a-In-Ga-O (cation ratio In:Ga = 1:2), O atom (bonded to 1 In and 2 Ga; 3.02 Å from the defect) at interstitial H (charge +1; as a hydroxyl; nearest metals Ga at 2.3 Å, Ga at 2.5 Å, Ga at 2.6 Å, In at 2.8 Å and In at 2.9 Å) | LAK on r2SCAN geometries (remark: such values missed their lab check; a learned potential made the glass) | ¹⁷O quadrupole coupling C_Q (eQV_zz/h) 3.60 MHz
amorphous phase of In-Ga-Zn-O with 5:1:6 cation stoichiometry, O atom (bonded to 2 In and 2 Zn at 1.97 to 2.24 Å), undefected host, quenched structure no. 6 | LAK on r2SCAN geometries (remark: such values missed their lab check; a learned potential made the glass) | ¹⁷O quadrupole coupling C_Q (eQV_zz/h) 1.78 MHz